Q: What does PBEsol+SOC give for UBiTe [P4/nmm] (+2% biaxial strain in the (001) plane)?
A: The electronic DOS in a window of about ±0.2 eV centered on the Fermi energy is 1.839 states/eV per atom, the maximum atom-resolved spin moment is 2.099 Bohr magnetons and the maximum magnitude of the site-projected orbital moment is 3.336 Bohr magnetons.